DFT results

Compound, Space group, System, Functional, Result, experiment
TlI (thallium monoiodide), #225, -, DFT-PBEsol, density ρ 6.782 g/cc; average nearest-neighbor distance ⟨dNN⟩ 3.436 angstrom; a 6.871 angstrom; mean distance between the iodine site and the 6 closest atoms 3.436 angstrom, TlI (Cmcm): density 7.09 g/cm³ (288 to 298 K)
zinc blende cadmium(II) selenide, #216, -, PET-OMat-S (machine-learned potential), relative energy vs. the wurtzite polymorph -0.14 meV per atom, -
maldonite (Au₂Bi), -, under 2 GPa, DFT-PBEsol, a 7.902 angstrom; density ρ 16.23 g/cc; average nearest-neighbor distance ⟨dNN⟩ 2.954 angstrom; smallest first-neighbour distance of gold 2.794 angstrom; maximum distance from Au to its first-shell neighbors 2.794 angstrom; ΔV/V -1.521 %, "Au2Bi (maldonite (Cu2Mg type), Fd-3m) at ambient pressure: a = 7.958 Å (298 K, X-ray diffraction); Au2Bi (maldonite, Fd-3m) at ambient pressure: density 15.5 g/cm³"
Ni₃Pd, #194, -, DFT-PBEsol, density ρ 10.16 g/cc; average nearest-neighbor distance ⟨dNN⟩ 2.481 angstrom; a 5.078 angstrom; c-axis length 4.137 angstrom; mean distance between the palladium site and the 12 closest atoms 2.550 angstrom, -